[HSEsol] PdIn in P6/mmm (remark: without LO-TO splitting): highest-frequency Γ mode without LO–TO splitting = 237 cm⁻¹
[PET-OMAD-S (machine-learned potential)] SnSiGe2 in P-4m2 (remark: without LO-TO splitting): highest-frequency Γ mode without LO–TO splitting = 357 cm⁻¹
[HSE06] BSi2As in I-42d, No. 122 (remark: without LO-TO splitting): highest-frequency Γ mode without LO–TO splitting = 771 cm⁻¹
[r2SCAN] HfTi2Li3 in P4/mmm, No. 123 (remark: without LO-TO splitting): highest-frequency Γ mode without LO–TO splitting = 421 cm⁻¹